Computed values

At the PBEsol on r2SCAN geometries level, zirconium-site magnesium (Mg_Zr) in cubic zirconium monocarbide [Fm-3m] (rich limits set by the pure elements or spontaneous vacancies, ignoring other compounds) (remark: not checked against measurements) shows a dissolution energy of Mg from bulk Mg (Zr-rich) of 3.79 eV and a dissolution energy of Mg from bulk Mg (C-rich) of 2.82 eV.